{"formula": "Li2Sn3S4", "sg": "R-3m", "case": "(02-21) surface", "xc": "r2SCAN+rVV10", "remark": "perhaps lowered by a distortion", "surface energy γ [J/m2]": 0.21}